Calculated properties

According to r²SCAN, tetragonal barium tungstate has a Frohlich mass (hole) of 4.2 m_e and a Frohlich mass (electron) of 2.1 m_e.

According to r²SCAN, thorium(IV) nitride (R3̄m, rhombohedral) (temp. 600 K) has a frequency below which heat is carried in 100 nm grains (50%) of 65 cm-1 and a frequency below which heat is carried in 100 nm grains (90%) of 369 cm-1.

At the r²SCAN+U and HSE06 level, BiNiTaO₆ (P4₂nm, tetragonal) (remark: signs depend on the cell's orientation) shows a piezoelectric stress coefficient (e15) of -0.76 C/m², a piezoelectric stress coefficient (e31) of -0.64 C/m² and a piezoelectric stress coefficient (e33) of -0.02 C/m².

According to r²SCAN+rVV10, Rb2PtSe2 (Immm) (at 300 K) has a median speed (heat carriers along the best direction) of 1.9 km/s and a median lifetime (heat carriers along the best direction) of 7.5 ps.

According to r²SCAN+rVV10, La3MgAlSe7 (P63) (remark: without LO-TO splitting) has a highest zone-center phonon frequency of 389 cm-1.

At the r²SCAN+rVV10 level, BaY₂Te₄ (Pnma, orthorhombic) (temp. 300 K) shows a cubic forces at classical thermal displacements percent of harmonic of 20, a four phonon percent of heat carrying phonons scattering of 8 and a tunnelling percent of conductivity of 10.

According to r²SCAN+U, FeHfSbO₆ (P4₂nm, tetragonal) (temp. 300 K) has a median free path (heat carriers) of 79 nm, a median speed (heat carriers) of 3.2 km/s and a median lifetime (heat carriers) of 21 ps.

At the r²SCAN level, SrTiTeO6 (P312) (at 600 K) shows a frequency below which heat is carried in 100 nm grains (50%) of 73 cm-1 and a frequency below which heat is carried in 100 nm grains (90%) of 256 cm-1.

At the HSE06 + SOC level, CB electrons in orthorhombic cesium lead bromide shows a Seebeck coefficient at 600 K (doping 1e+18 per cm³) of -622 μV/K, a Seebeck coefficient at 600 K (doping 1e+19 per cm³) of -424 μV/K, a Seebeck coefficient at 600 K (doping 1e+20 per cm³) of -228 μV/K and a Seebeck coefficient at 600 K (doping 1e+21 per cm³) of -62 μV/K.

According to r²SCAN+rVV10, CsGaS₃ (P2₁/c, monoclinic) (temp. 300 K) has a frequency below which heat is carried in 100 nm grains (50%) of 34 cm-1 and a frequency below which heat is carried in 100 nm grains (90%) of 129 cm-1.

At the HSE06 + SOC level, hole-type charge carriers in sulvanite copper niobium sulfide (P4̄3m, cubic) shows a Seebeck coefficient at 300 K (doping 1e+18 per cm³) of 581 μV/K, a Seebeck coefficient at 300 K (doping 1e+19 per cm³) of 386 μV/K, a Seebeck coefficient at 300 K (doping 1e+20 per cm³) of 206 μV/K and a Seebeck coefficient at 300 K (doping 1e+21 per cm³) of 73 μV/K.

At the r²SCAN+rVV10 and PBEsol+U level, Sr₂MnAs₂ (Ibam, orthorhombic) shows a highest polar longitudinal frequency of 237 cm-1.

At the r²SCAN level, Mo₃S₄ (R3̄, rhombohedral) shows a rms displacement along one axis at 298 K (Mo) of 0.075 Å and a rms displacement along one axis at 298 K (S) of 0.086 Å.

According to r²SCAN + SOC, CB electrons in potassium thiotellurite (P2₁/c, monoclinic) has a highest power factor over relaxation time (300 K) of 16 ×10¹⁰ W/(m K² s), a highest power factor over relaxation time (600 K) of 22 ×10¹⁰ W/(m K² s) and a highest power factor over relaxation time (900 K) of 25 ×10¹⁰ W/(m K² s).

According to PBEsol+U, VCoAs (Pnma, orthorhombic) (remark: without LO-TO splitting) has a highest zone-center phonon frequency of 316 cm-1.

According to r²SCAN + SOC, CB electrons in BaSn₂O₃ (C2/c, monoclinic) has a highest power factor over relaxation time (300 K) of 15 ×10¹⁰ W/(m K² s), a highest power factor over relaxation time (600 K) of 28 ×10¹⁰ W/(m K² s) and a highest power factor over relaxation time (900 K) of 39 ×10¹⁰ W/(m K² s).

According to r²SCAN, Ca2Mg2CuP3 (P63/mmc) has a mean longitudinal polar phonon of 39 meV.

At the r²SCAN+rVV10 level, ZnInGaTe₄ (I4̄, tetragonal) (temp. 300 K) shows a median free path (heat carriers) of 73 nm, a median speed (heat carriers) of 1.6 km/s and a median lifetime (heat carriers) of 42 ps.

According to r²SCAN, Ca3InP3 (Pnma) has an isochoric specific heat at 298 K of 0.493 J/(g K).

At the r²SCAN level, Co₂VGa (Fm3̄m, cubic) shows a highest mode slope of 2.2 cm-1/GPa, a highest mode Gruneisen parameter of 1.85, a least Gruneisen parameter of modes from 50 cm-1 of 1.8 and a bulk modulus of 211 GPa.

At the r²SCAN level, SmCuS₂ (P2₁/c, monoclinic) (temp. 300 K) shows a lattice thermal conductivity (a) of 1.6 W/(m K), a lattice thermal conductivity (b) of 2.0 W/(m K) and a lattice thermal conductivity (c) of 1.7 W/(m K).

At the r²SCAN level, Sr₂CuGaO₃S (P4/nmm, tetragonal) (temp. 300 K) shows a median speed (heat carriers along the worst direction) of 2.8 km/s and a median lifetime (heat carriers along the worst direction) of 23 ps.

At the r²SCAN level, NbS (P-6m2) shows a mean on site force constant (Nb) of 198 N/m and a mean on site force constant (S) of 195 N/m.

According to HSE06, AgScTiS4 (Imma) has an electronic permittivity of 8.92, a refractive index of 2.99, a birefringence of 0.205, a reflectance below the gap of 0.248 and an electronic polarisability of 25.0 Å³ per formula unit.

At the r²SCAN + SOC level, hole-type charge carriers in tetragonal potassium hexachlorostannate (P4/mnc, tetragonal) shows a Seebeck coefficient at 300 K (doping 1e+18 per cm³) of 696 μV/K, a Seebeck coefficient at 300 K (doping 1e+19 per cm³) of 499 μV/K, a Seebeck coefficient at 300 K (doping 1e+20 per cm³) of 305 μV/K and a Seebeck coefficient at 300 K (doping 1e+21 per cm³) of 134 μV/K.

According to r²SCAN+U, low-temperature 2H-barium manganite (temp. 300 K) has a median speed (heat carriers along the worst direction) of 1.8 km/s and a median lifetime (heat carriers along the worst direction) of 5.8 ps.

According to r²SCAN, Cu₂CdGeSe₂S₂ (C2, monoclinic) (remark: signs depend on the cell's orientation) has a piezoelectric stress coefficient (e34) of -0.13 C/m² and a piezoelectric stress coefficient (e36) of -0.13 C/m².

At the r²SCAN level, PrPdIn (P6̄2m, hexagonal) shows a superconducting gap without 4f moments of 1.4 meV, a gap spread without 4f moments of 35 %, a London penetration depth without 4f moments of 82 nm, a coherence length without 4f moments of 22 nm, a Sommerfeld coefficient with phonon enhancement of 17 mJ/(K² mol of formula units) and a states of both spins at Fermi level of 1.16 per eV per atom.

At the r²SCAN+rVV10 level, CaMg₂SbAs (P3m1, trigonal) (remark: without LO-TO splitting) shows a highest zone-center phonon frequency of 271 cm-1.

According to r²SCAN+U and HSE06, NiSc₂TiO₆ (R3, rhombohedral) has a strongest infrared line of 422 cm-1, a strongest infrared line's intensity of 2520 km/mol, a total infrared intensity of 11977 km/mol and a highest polar longitudinal frequency of 763 cm-1.

According to r²SCAN, Sr₄Al₆O₁₂S (I4̄3m, cubic) has a rms displacement along one axis at 0 K (Sr) of 0.045 Å, a rms displacement along one axis at 0 K (Al) of 0.044 Å, a rms displacement along one axis at 0 K (O) of 0.063 Å and a rms displacement along one axis at 0 K (S) of 0.059 Å.

At the r²SCAN and r²SCAN+rVV10 level, Bi₂AlSe₂BrCl₄ (P1̄, triclinic) shows a static dielectric constant of 17.4.